{"formula": "α-cristobalite SiO2(101) with 4.9 single silanols per nm²", "case": "band of the Si-O stretch of OH bonded to Si (mixed with the bend of OH bonded to Si; motion of the slab's own bonds; 5 modes per cell) at the reacting site before the step O-H* + Ru(EtCp)(dmpd) → O-Ru(EtCp)* + Hdmpd (dmpd = 2,4-dimethylpentadienyl), 1.6 nm² cell", "xc": "rev-vdW-DF2", "remark": "not checked against measurements", "out-of-plane IR intensity per cell [km/mol]": 320}